DFT results

Calculations on CoTe3 [No. 14] with r²SCAN+rVV10 yield a ρ of 7.74 g/cc, an energy relative to the most stable decomposition products of 55 meV/atom, an atomization energy per atom of 3.21 eV per atom and a N(EF) of 0.10 per eV per atom.
With DFT-r2SCAN, we obtain for scandium(III) sulfide [No. 2] a ρ of 2.90 g/cc, an energy relative to the most stable decomposition products of 36 meV/atom and an atomization energy per atom of 5.54 eV per atom. In the lab, Sc2S3 (Fddd) shows a density of 2.91 g/cm³ and a cohesive energy of 5.71 eV per atom (heats of formation).